Calculated properties

1. Nb3VS8 [P-6m2, No. 187]: rVV10 (remark: without LO-TO splitting) ω_max(Γ) 388 cm^-1
2. MgPt5Sn [P4/mmm]: rVV10 (remark: without LO-TO splitting) ω_max(Γ) 253 cm^-1
3. TiZrW2C4 [P2/m]: PET-OMAD-S (machine-learned potential) (remark: without LO-TO splitting) ω_max(Γ) 747 cm^-1
4. CuHgAlSe3 [Cm, No. 8]: SevenNet-l3i5 (machine-learned potential) (remark: without LO-TO splitting) ω_max(Γ) 347 cm^-1
5. Fe4PtPd2Ni3 [P4mm, No. 99]: MACE-MPA-0 (machine-learned potential) (remark: without LO-TO splitting) ω_max(Γ) 237 cm^-1
6. BaSrCuO2F2 [Cmcm, No. 63]: PBEsol (remark: without LO-TO splitting) ω_max(Γ) 411 cm^-1
7. MgSc2Fe [P4/mmm, No. 123]: PBEsol (remark: without LO-TO splitting) ω_max(Γ) 284 cm^-1
8. Y3ZnN [P4/mmm]: SevenNet-0 (machine-learned potential) (remark: without LO-TO splitting) ω_max(Γ) 315 cm^-1
9. Ca2Rh [I4/mcm, No. 140]: PET-OMat-S (machine-learned potential) (remark: without LO-TO splitting) ω_max(Γ) 211 cm^-1
10. Co3Ag4Cu [P2/m, No. 10]: EAM (force field) (remark: without LO-TO splitting) ω_max(Γ) 233 cm^-1
11. MgZnSiAl2 [I4mm, No. 107]: PBEsol (remark: without LO-TO splitting) ω_max(Γ) 397 cm^-1
12. Ta2PdNiSi4 [Pm, No. 6]: PET-OMat-S (machine-learned potential) (remark: without LO-TO splitting) ω_max(Γ) 408 cm^-1